{"formula": "Cs6BiSbTe6", "sg": "R3m", "xc": "PET-OMAD-S (machine-learned potential)", "formation energy [eV/atom]": -0.8}
{"formula": "TaMnIr2", "sg": "Pmmm", "case": "at 8 GPa", "xc": "PBEsol+DMFT", "remark": "not the ground state", "largest lasting moment of a d shell in the paramagnet [μB]": 1.819, "largest instantaneous moment of a d shell [μB]": 2.563}
{"formula": "Au4In3Sn3", "sg": "P2/c", "xc": "PET-OMat-S (machine-learned potential)", "remark": "without LO-TO splitting", "highest zone-center phonon [cm-1]": 132}
{"formula": "Cu₄Ge₂Se₃S₃", "sg": "Pmm2", "case": "Pmm2 atomic arrangement with 50% mixed pairs", "xc": "GGA-PBEsol", "calculated band gap [eV]": 0.0}
{"formula": "C₁₀O₁₀Tc₂", "sg": "C2/c", "xc": "r²SCAN+rVV10", "calculated band gap [eV]": 3.1}
{"formula": "WTiS₄", "sg": "P6̄m2", "xc": "TASK", "density of states within about 0.2 eV of the Fermi level [states/eV per atom]": 0.270}
{"formula": "Sc₄Te₃S₄", "sg": "C2/m", "xc": "r²SCAN", "volume [Å³/atom]": 24}
{"formula": "C₁₈H₄F₄N₄S₄", "sg": "P1̄", "case": "at 3 gigapascals", "xc": "r²SCAN+D3(BJ)", "hole mass (harmonic mean over directions) [m_e]": 1.290}
{"formula": "C₁₁H₂₄Cl₆Ga₂Te₂", "sg": "P1̄", "xc": "mBEEF", "calculated band gap [eV]": 4.5}
{"formula": "Mg₃STe₂", "sg": "Imm2", "xc": "LAK", "volume [Å³/atom]": 30}
{"formula": "NbWMoCo₅", "sg": "Amm2", "xc": "GGA-PBEsol", "volume [Å³/atom]": 12}
{"formula": "ErOH", "sg": "F-43m", "xc": "GGA-PBEsol", "magnetic moment [μB/atom]": 1.0}
{"formula": "Sc₂SeTe₂", "sg": "R3̄m", "xc": "rVV10", "bulk modulus [GPa]": 34}
{"formula": "MgAg₅P", "sg": "P4/mmm", "xc": "GGA-PBEsol", "volume [Å³/atom]": 17}
{"formula": "IrPd₈", "sg": "I4/mmm", "xc": "SevenNet-0 (machine-learned potential)", "remark": "without LO-TO splitting", "highest zone-center phonon [cm-1]": 163}
{"formula": "HfAu₄Ag", "sg": "C2/m", "xc": "GGA-PBEsol", "lowest optical phonon at the zone centre (negative if imaginary) [cm⁻¹]": 64.29}
{"formula": "Ti₆Pb₂O", "sg": "P3̄m1", "xc": "HLE17", "density of states within about 0.2 eV of the Fermi level [states/eV per atom]": 1.089}
{"formula": "Cu₂B₂SSe₃", "sg": "Pc", "xc": "rev-vdW-DF2", "remark": "doubtful: it includes the strain energy of another functional's geometry", "energy relative to the C2 order with 50% unlike pairs [meV/atom]": 3.944}
{"formula": "Sr₃ZnTaNbO₉", "sg": "P3m1", "xc": "HSE", "volume [Å³/atom]": 13}
{"formula": "Au₇Ag₂", "sg": "P3̄1m", "xc": "DFT-LDA", "density of states within about 0.2 eV of the Fermi level [states/eV per atom]": 0.253}
{"formula": "HfVS₃Te", "sg": "P3m1", "xc": "PBEsol+DMFT", "largest lasting moment of a d shell in the paramagnet [μB]": 1.210, "largest instantaneous moment of a d shell [μB]": 2.127, "mass enhancement of the quasiparticles": 2.277}
{"formula": "CdO", "sg": "P6₃mc", "experiment": "CdO (Fm-3m): refractive index = 2.49 (at 670.8 nm, 298 K)", "xc": "HSE", "onset of strong absorption (10 per μm) [eV]": 1.380, "reflectance at 589 nm [%]": 16.43, "refractive index at 589 nm": 2.077, "extinction coefficient at 589 nm": 0.688, "refractive index at 193 nm": 1.827, "extinction coefficient at 193 nm": 0.611}
{"formula": "MgCl₂", "case": "ultrathin sheet, isotropic in-plane strain of -0.5%", "xc": "HSE12s", "calculated smallest direct gap [eV]": 7.695, "hole mass (harmonic mean over directions) [m_e]": 0.929, "energy relative to the unstrained cell [meV/atom]": 0.335, "mean in-plane stress, positive in tension [N/m]": -0.262}
{"formula": "ScInB₂N₄", "sg": "P4/mmm", "xc": "HSE", "calculated band gap [eV]": 0.0}